Computed values

Y-doped wurtzite Al0.75Sc0.25N with Y on 12.5% of cation sites, zero stress, one Al30Sc12Y6N48 special quasirandom structure (SQS), single-domain | GGA-PBEsol (remark: not checked against measurements) | 33 component of the piezoelectric stress tensor e 2.75 C/m2 | 31 component of the piezoelectric stress tensor e -0.79 C/m2 | 15 component of the piezoelectric stress tensor e -0.28 C/m2 | e31,f piezoelectric coefficient of a substrate-clamped film -2.69 C/m2
Si–N bond cleavage in Si(NH2)3-N(SiH3)2 (silicon nitride cluster model) via acid hydrolysis with aqueous H3O⁺, associative attack at 1 molar etchant, with 3 more water molecules included explicitly | LC-ωPBE-D3(BJ)/SMD//B3LYP-D4 (remark: this method missed its lab check) | Gibbs energy change ΔG for forming the prereaction complex from the separated reactants at 25 °C -21.3 kJ mol⁻¹ | first transition-state free energy referenced to the reactants at infinite separation (silicon–oxygen bond formation, 25 °C) -3.6 kJ mol⁻¹ | G(first intermediate, adduct) − G(separated reactants) at 25 °C -24.1 kJ mol⁻¹ | TS2 free energy vs. free reactants (3 H transfers, 25 °C) -0.2 kJ mol⁻¹ | ΔG of the second intermediate vs. separated reactants (adduct, 25 °C) -79.5 kJ mol⁻¹ | relative Gibbs energy of transition state 3 (Si-O formation and 2 H transfers, separated reactants = 0, 25 °C) -16.5 kJ mol⁻¹
reaction NH3* → NH2* + H* on Ru(0001) precovered with 2.0 tmm per nm², 1.02 nm² cell, tmm: trimethylenemethane | r²SCAN+rVV10//rev-vdW-DF2 (remark: the same calculation in rev-vdW-DF2 missed its lab check on clean surfaces' barriers; any barrier to entering the layer is left out) | transition-state energy referenced to the vapour-phase reactant 0.15 eV
amorphous TiO2 with 4.1 OH per nm², reaction Ru(tmm)(CO)3 → Ru(tmm)(CO)2* + CO (Ru(tmm)(CO)3 = tricarbonyl(trimethylenemethane)ruthenium) at a full inhibitor layer of butylphosphonic acid (bound by BuPO3H2 + OH* → PC4H10O3* + H2O; 3.4 per nm²), 1.46 nm² cell, gas at 10 Pa | transition-state theory on ωB97M-V//r²SCAN+rVV10 (remark: not checked against measurements; one patch of a glass that a learned potential made; with estimated vibrations) | lg(r_net / s⁻¹) per site, competing pathways excluded, T = 150 °C -19.7 | lg(r_net / s⁻¹) per site, competing pathways excluded, T = 250 °C -16.1 | lg(r_net / s⁻¹) per site, competing pathways excluded, T = 350 °C -13.7
gas-phase reaction WCl5(SH) → WCl5 + SH | a collision-limit estimate on CCSD(T)//PBE0-D3(BJ) (remark: not checked against measurements; spin-orbit coupling is treated only roughly) | log10 of the upper limit to the high-pressure-limit rate constant (s⁻¹) at 200 °C 2.8 | log10 of the upper limit to the high-pressure-limit rate constant (s⁻¹) at 300 °C 5.4 | log10 of the upper limit to the high-pressure-limit rate constant (s⁻¹) at 400 °C 7.2
Zr-doped β-Ga2O3 (C2/m, 1.67% of Ga sites substituted, 6.3×10²⁰ cm⁻³), dopants: neutral and periodic, site neighbors: 6 O, lattice: undoped r2SCAN, SOC: off | TASK on r²SCAN geometries (remark: not checked against measurements) | ratio of doped to pristine band group velocity at the Fermi level, with supercell folding corrected for 0.99 | band-unfolding weight on the Fermi surface 98 % | Zr-derived fraction of the band at the Fermi level E_F 0.6 % | band weight on replaced host atom (undoped, at FS) 0.9 %
gas-phase dissociation SnH(NMe2)⁻ → Sn(NMe2) + H⁻ | ωB97M-V//ωB97X-D3(BJ) (remark: not checked against measurements) | ΔE_diss(0 K) 2.56 eV
wurtzite AlN (P63mc), Pt on Al's site, charge -3, Pt relaxed off the site | GGA-PBEsol | on-site force constant of Pt along the softest direction 4.1 eV/Å² | on-site force constant of Pt along the intermediate principal axis 9.5 eV/Å² | on-site force constant of Pt along the stiffest direction 17.4 eV/Å²